optPBE-vdW run on YMnCo4 in F-43m, Vac(Y)^0 center, 24-atom cell (remark: doubtful) finished: total spin magnetic moment of the cell = 38.94 μ_B
PET-OMat-S (machine-learned potential) run on Ca3Pt2In3 in P-62m finished: elastic stiffness constant C44 = 23.29 GPa, Hill-averaged Poisson ratio = 0.338, longitudinal wave velocity of the polycrystalline aggregate = 3.051 km s⁻¹, S-wave velocity of the polycrystalline material = 1.511 km s⁻¹, Debye temperature (elastic) = 171.6 K
PET-OMAD-S (machine-learned potential) run on NbMo8 in I4/mmm finished: elastic stiffness constant C44 = 69.65 GPa, Hill-averaged Poisson ratio = 0.342, longitudinal wave velocity of the polycrystalline aggregate = 5.961 km s⁻¹, S-wave velocity of the polycrystalline material = 2.924 km s⁻¹, Debye temperature (elastic) = 391.7 K
r2SCAN run on TaMoSi2C4(11-20) surface in P3m1, 4.7 Å film finished: ⟨dNN⟩ = 1.872 Å, z_max − z_min of the slab's atomic positions = 3.405 Å, shortest interatomic contact = 1.768 Å
PBEsol run on VNbO4 in P-421m finished: density of states N(E) averaged over approximately EF ± 0.4 eV = 0.380 states/eV per atom, near-EF spin polarization = 77.44 %, largest local magnetic moment (spin contribution) = 1.613 μ_B
rev-vdW-DF2 run on TaReSi in P31m, Vac(Si)^0 center (9-fold site), 27-atom cell, from the pure elements (remark: doubtful: it includes the strain energy of another functional's geometry) finished: formation energy E_f = 1.44 eV
HISS run on VMoNbS6, free-standing 2D crystal finished: electron affinity χ = 5.90 eV
HISS run on MgHg2Te3(010) surface in Cc, 13.7 Å film (remark: doubtful: it includes the strain energy of another functional's geometry) finished: surface energy γ = 0.26 J m-2
PBE0 run on LaY5N6 in C2/m, Sc(La) center, 1 in 4 finished: theoretical widest DOS gap near the Fermi level EF = 1.717 eV, theoretical occupied-unoccupied gap = 1.717 eV
mBEEF run on calcium titanate-type MgAl2O4, W(Mg) center, 1 in 6 finished: total spin magnetic moment of the cell = 1.998 μ_B, largest local magnetic moment (spin contribution) = 1.456 μ_B
GW (G0W0 from r2SCAN) run on Al2O3 in Cm finished: theoretical widest DOS gap near the Fermi level EF = 7.393 eV, theoretical occupied-unoccupied gap = 7.393 eV [observed: Al2O3 (α (corundum), R-3c): band gap = 9.0 eV (approximate value)]
r2SCAN run on HfZrAg(110) surface in I4mm, 6.8 Å film finished: surface energy γ = 1.96 J m-2